Computed values

When Cd₃S₂Te (#156) (-3% biaxial strain in the (0001) plane) is calculated with Stillinger-Weber (force field), the E(ε) − E(0) is 18.56 meV atom⁻¹ and the average in-plane stress (tensile positive) is -3.879 GPa.